Simulation summary

* amorphous In-Zn oxide (In:Zn = 1:3), O atom (bonded to 3 In; to 3 In and 1 Zn without the defect; 3.95 Å from the defect) at interstitial H (charge -1; as a hydroxyl; nearest metals Zn at 2.3 Å, Zn at 2.4 Å, Zn at 2.4 Å, In at 2.7 Å and Zn at 2.8 Å): LAK on r2SCAN geometries (remark: such values missed their lab check; a learned potential made the glass; it may ionize in a larger cell; metals trap two of the electrons, and in HSE06 such forms are almost never as stable as charge +1; includes a lasting rearrangement of the glass) ¹⁷O quadrupole coupling constant (C_Q) -2.65 MHz
* amorphous ternary oxide containing gallium and zinc in a mole ratio of 1 to 2, O atom (bonded to 1 Ga and 2 Zn at 1.83 to 1.85 Å), quenched, defect-free, sample ID 7: r2SCAN with semicore states (remark: such values missed their lab check; a learned potential made the glass) ¹⁷O quadrupole coupling constant (C_Q) 5.46 MHz
* amorphous Ga-Zn oxide (Ga:Zn = 2:1), O atom (bonded to 2 Ga and 1 Zn; 3.21 Å from the defect) at an O vacancy (charge 0; the missing O was bonded to 2 Ga and 1 Zn; nearest metals Ga at 1.4 Å, Ga at 1.7 Å, Zn at 2.3 Å, Ga at 3.1 Å and Ga at 3.1 Å): LAK on r2SCAN geometries (remark: such values missed their lab check; a learned potential made the glass) ¹⁷O quadrupole coupling constant (C_Q) 4.61 MHz
* amorphous ternary oxide containing gallium and zinc in a mole ratio of 1 to 5, O atom (bonded to 4 Zn; 3.51 Å from the defect) at an O vacancy (charge 0; the missing O was bonded to 4 Zn; nearest metals Zn at 1.5 Å, Zn at 1.5 Å, Zn at 1.9 Å, Zn at 2.4 Å and Zn at 3.4 Å): LAK on r2SCAN geometries (remark: such values missed their lab check; a learned potential made the glass) ¹⁷O quadrupole coupling constant (C_Q) 2.90 MHz